Computed values

crystal & system & method & remark & energy of the final state relative to the neutral passivated site alone and a hole at the valence edge of In0.5Ga0.5As [eV] \\
\hline
an As dangling bond (backed by one Al, one Ga and one In) near the interface of Al2O3 on As-terminated In0.5Ga0.5As(001) & 1.0 Å into the In0.5Ga0.5As from interface 2, the lower As-terminated (001) face of In0.5Ga0.5As against Al2O3, total charge +1, reaction: As-H → bare As + H in a nearby bond & HSE06 hybrid DFT & one path at one site in one model; the bonds that change differ from those named; an end point may not be fully relaxed; the products have a lower arrangement; not checked against measurements & 0.76 \\